[PBE0-D3(BJ)] gas-phase reaction ReO3Me + H2O → ReO3(OH) + CH4 (remark: not checked against measurements; the barrier from the reactants' complex may be much higher): ΔH^‡ at 298 K for one step, referenced to isolated reactants = 139.8 kJ/mol, S(TS) − ΣS(separated reactants) at 298 K and 1 bar, one step = -145 J/(mol K)
[PBE0-D3(BJ)] the gas-phase reaction Ta(iBu)F4 → TaHF4 + Me2C=CH2 (remark: not checked against measurements; the saddle lies below the separated products): one-step enthalpy of the transition state relative to the reactants at 298 K = 116.3 kJ/mol, Δ‡S (one step, 298 K, 1 bar) = -20 J/(mol K)
[rev-vdW-DF2//PBE0-D3(BJ)] the gas-phase reaction Mo(CH2CHCH2)4 → Mo(CH2CHCH2)2 + CH2CHCH2CH2CHCH2 (remark: the same calculation in ωB97M-V missed its lab check on main-group barriers; the saddle lies below the separated products; the products need a change of spin): Eyring activation enthalpy at 298 K (single step) = 121.0 kJ/mol
[r2SCAN-D4//PBE0-D3(BJ)] gas-phase reaction HfEt4 + H2S → HfEt3(SH) + C2H6 (remark: not checked against measurements; the barrier from the reactants' complex may be much higher): ΔH^‡ at 298 K for one step, referenced to isolated reactants = -4.6 kJ/mol
[ωB97M-V//PBE0-D3(BJ)] gas-phase reaction Ti(C5Me5)(OMe)3 + H2 → Ti(C5Me5)H(OMe)2 + MeOH (remark: not checked against measurements): ΔH^‡ at 298 K for one step, referenced to isolated reactants = 130.2 kJ/mol, Gibbs free energy of activation at 298 K and 1 bar (one step, relative to separated reactants) = 169 kJ/mol, Gibbs free energy of activation at 500 K and 1 bar (one step, relative to separated reactants) = 195 kJ/mol, Gibbs free energy of activation at 700 K and 1 bar (one step, relative to separated reactants) = 222 kJ/mol
[ωB97M-V//PBE0-D3(BJ)] gas-phase reaction ZrBr4 + H2S → ZrBr3(SH) + HBr (remark: not checked against measurements; the barrier from the reactants' complex may be much higher): ΔH^‡ at 298 K for one step, referenced to isolated reactants = 68.0 kJ/mol, Gibbs free energy of activation at 298 K and 1 bar (one step, relative to separated reactants) = 107 kJ/mol, Gibbs free energy of activation at 500 K and 1 bar (one step, relative to separated reactants) = 134 kJ/mol, Gibbs free energy of activation at 700 K and 1 bar (one step, relative to separated reactants) = 161 kJ/mol
[ωB97M(2)//PBE0-D3(BJ)] the gas-phase reaction TeF2 + NH3 → TeF(NH2) + HF (remark: not checked against measurements; the barrier from the reactants' complex may be much higher): ΔH^‡ at 298 K for one step, referenced to isolated reactants = 65.4 kJ/mol
[PW6B95-D3(BJ)//ωB97X-D3(BJ)] the gas-phase reaction WCl5 + cyclo[NHSiH2NHSiH2] → W(NHSiH2NHSiH2Cl)Cl4, second reactant: a molecular model of a silazane ring of two Si; surface modeled: silicon nitride (remark: not checked against measurements; a structure keeps a stray imaginary mode; strong spin-orbit coupling is left out): enthalpy of the doublet transition state relative to the separated reactants at 298 K = -67.5 kJ/mol
[PW6B95-D3(BJ)//ωB97X-D3(BJ)] the gas-phase abstraction Ru(dmbd)(CO)3 + H → Ru(CH3C(CH2)C(CH2)CH2)(CO)3 + H2, dmbd: 2,3-dimethylbutadiene (remark: the same calculation in ωB97M-V missed its lab check on activation energies): enthalpy of the doublet transition state relative to the separated reactants at 298 K = 22.6 kJ/mol
[CCSD(T)//PBE0-D3(BJ)] gas-phase reaction CH3NC(CH3)NCH2 → CH3NCCH2 + CH2NH (remark: the same calculation in ωB97M-V missed its lab check on main-group barriers): Eyring activation enthalpy at 298 K (single step) = 312.3 kJ/mol
[r2SCAN-D4//ωB97X-D3(BJ)] the gas-phase reaction MoH2Cp2 + Si(OH)(OSiH3)3 → MoHCp2(OH) + SiH(OSiH3)3, second reactant: a molecular model of a lone silanol; surface modeled: silica (remark: not checked against measurements): activation enthalpy at 298 K relative to the separated reactants on the singlet surface = 173.3 kJ/mol
[ωB97M-V//PBE0-D3(BJ)] gas-phase reaction In(NEt2)3 + NH3 → In(NH2)(NEt2)2 + HNEt2 (remark: not checked against measurements; the saddle lies below the separated products; the reactants first form a complex; the barrier from the reactants' complex may be much higher): ΔH^‡ at 298 K for one step, referenced to isolated reactants = -26.3 kJ/mol, Gibbs free energy of activation at 298 K and 1 bar (one step, relative to separated reactants) = 26 kJ/mol, Gibbs free energy of activation at 500 K and 1 bar (one step, relative to separated reactants) = 60 kJ/mol, Gibbs free energy of activation at 700 K and 1 bar (one step, relative to separated reactants) = 93 kJ/mol
[ωB97M-V//PBE0-D3(BJ)] gas-phase reaction Rh(allyl)(chd) + H2 → RhH(chd) + propene, chd: 1,3-cyclohexadiene (remark: not checked against measurements; a lower saddle may have been missed; oxidative addition wasn't searched): ΔH^‡ at 298 K for one step, referenced to isolated reactants = 179.1 kJ/mol, Gibbs free energy of activation at 298 K and 1 bar (one step, relative to separated reactants) = 213 kJ/mol, Gibbs free energy of activation at 500 K and 1 bar (one step, relative to separated reactants) = 236 kJ/mol, Gibbs free energy of activation at 700 K and 1 bar (one step, relative to separated reactants) = 261 kJ/mol
[ωB97M-V//PBE0-D3(BJ)] gas-phase reaction TeHEt → TeH2 + C2H4 (remark: not checked against measurements; spin-contaminated): one-step enthalpy of the transition state relative to the reactants at 298 K = 214.5 kJ/mol, single-step barrier height in Gibbs free energy at 298 K and 1 bar = 207 kJ/mol, single-step barrier height in Gibbs free energy at 500 K and 1 bar = 203 kJ/mol, single-step barrier height in Gibbs free energy at 700 K and 1 bar = 199 kJ/mol
[PBE0-D3(BJ)] gas-phase reaction La(NMe2)3 → LaH(NMe2)2 + MeN=CH2 (remark: not checked against measurements; the saddle lies below the separated products): one-step enthalpy of the transition state relative to the reactants at 298 K = 120.2 kJ/mol, Δ‡S (one step, 298 K, 1 bar) = 6 J/(mol K)
[PBE0-D3(BJ)] gas-phase reaction HfCl3(NHEt) → HfHCl3 + HN=CHMe (remark: not checked against measurements; the saddle lies below the separated products): one-step enthalpy of the transition state relative to the reactants at 298 K = 166.7 kJ/mol, Δ‡S (one step, 298 K, 1 bar) = -16 J/(mol K)
[r2SCAN-D4//ωB97X-D3(BJ)] gas-phase protolytic ligand exchange between MoF6 and CH3CH(CH3)OH forming Mo(CH3CH(CH3)O)F5 and HF (remark: the same calculation in ωB97M-V missed its lab check on activation energies): activation enthalpy at 298 K relative to the separated reactants on the singlet surface = 24.0 kJ/mol
[ωB97M-V//ωB97X-D3(BJ)] gas-phase abstraction from ScBr3 by atomic hydrogen to form ScBr2 and HBr (remark: this method missed its lab check on activation energies; the saddle lies below the separated products): enthalpy of the doublet transition state relative to the separated reactants at 298 K = -1.7 kJ/mol
[PW6B95-D3(BJ)//ωB97X-D3(BJ)] addition MoOF4(g) + SiH4(g) → MoH(SiH3O)F4(g) (remark: not checked against measurements): activation enthalpy at 298 K relative to the separated reactants on the singlet surface = 129.9 kJ/mol
[r2SCAN-D4//PBE0-D3(BJ)] the gas-phase reaction InCl2(StBu) → InCl2(SH) + Me2C=CH2 (remark: not checked against measurements): one-step enthalpy of the transition state relative to the reactants at 298 K = 175.7 kJ/mol
[PW6B95-D3(BJ)//ωB97X-D3(BJ)] addition MoO2Cl2(g) + N2H4(g) → MoO(NH2NH)(OH)Cl2(g) (remark: not checked against measurements): activation enthalpy at 298 K relative to the separated reactants on the singlet surface = 56.9 kJ/mol
[CCSD(T)//ωB97X-D3(BJ) (ωB97X-V for some structures)] the gas-phase oxidative addition Ru(C6H6) + NH3 → RuH(C6H6)(NH2) (remark: the same calculation in ωB97M-V missed its lab check on activation energies; its basis overbinds saddles with such heavy atoms, so the barrier is probably too low): activation enthalpy at 298 K relative to the separated reactants on the singlet surface = 1.7 kJ/mol
[ωB97M(2)//PBE0-D3(BJ)] gas-phase reaction Rh(iPr-amd)3 + NH3 → Rh(NH2)(iPr-amd)2 + HiPr-amd, iPr-amd: N,N'-diisopropylacetamidinato (remark: not checked against measurements; the saddle lies below the separated products; the barrier from the reactants' complex may be much higher): ΔH^‡ at 298 K for one step, referenced to isolated reactants = 11.7 kJ/mol
[PW6B95-D3(BJ)//ωB97X-D3(BJ)] the gas-phase silylation SiH(CH3)3 + SiH4 → CH3SiH(CH3)SiH3 + CH4 (remark: not checked against measurements): activation enthalpy at 298 K relative to the separated reactants on the singlet surface = 306.0 kJ/mol
[r2SCAN-D4//ωB97X-D3(BJ)] gas-phase reaction C6H5NH2 + Si(CH3)(OSiH3)3 → CH4 + Si(OSiH3)3(NHC6H5), second reactant: a molecular model of a methyl; surface modeled: a low-k organosilicate (remark: not checked against measurements): activation enthalpy at 298 K relative to the separated reactants on the singlet surface = 191.0 kJ/mol
[r2SCAN-D4//PBE0-D3(BJ)] gas-phase reaction Te(tBu)2 + H2O → Te(tBu)(OH) + isobutane (remark: not checked against measurements; the barrier from the reactants' complex may be much higher): ΔH^‡ at 298 K for one step, referenced to isolated reactants = 205.0 kJ/mol
[PW6B95-D3(BJ)//ωB97X-D3(BJ)] reaction BBr3(g) + Si2H6(g) → BBr2SiH3(g) + SiH3Br(g) (remark: not checked against measurements): activation enthalpy at 298 K relative to the separated reactants on the singlet surface = 117.8 kJ/mol
[PBE0-D3(BJ)] gas-phase reaction SnMe3(NEt2) → SnHMe3 + EtN=CHMe (remark: not checked against measurements): one-step enthalpy of the transition state relative to the reactants at 298 K = 235.1 kJ/mol, Δ‡S (one step, 298 K, 1 bar) = -8 J/(mol K)
[r2SCAN-D4//ωB97X-D3(BJ)] gas-phase ligand exchange Si(CH3)3(N(CH3)2) + AlCl3 → SiCl(CH3)3 + Al(N(CH3)2)Cl2 (remark: not checked against measurements; the saddle lies below the separated products): activation enthalpy at 298 K relative to the separated reactants on the singlet surface = -14.0 kJ/mol
[PW6B95-D3(BJ)//ωB97X-D3(BJ)] gas-phase activation of Si2H6 by Ru(tmm)(CO)2 leading to the oxidative addition product Ru(SiH3)2(tmm)(CO)2, tmm: trimethylenemethane (remark: the same calculation in ωB97M-V missed its lab check on activation energies): activation enthalpy at 298 K relative to the separated reactants on the singlet surface = -28.1 kJ/mol
[r2SCAN-D4//PBE0-D3(BJ)] gas-phase reaction Ni(dmap)2 + H2 → NiH(dmap) + Hdmap, dmap: 1-dimethylamino-2-propoxo (remark: not checked against measurements; the saddle lies below the separated products; a ground state's spin is unsure; the products need a change of spin; oxidative addition wasn't searched): ΔH^‡ at 298 K for one step, referenced to isolated reactants = 120.4 kJ/mol
[CCSD(T)//PBE0-D3(BJ)] gas-phase reaction TiBr4 + H2O → TiBr3(OH) + HBr (remark: not checked against measurements; the barrier from the reactants' complex may be much higher): ΔH^‡ at 298 K for one step, referenced to isolated reactants = 49.1 kJ/mol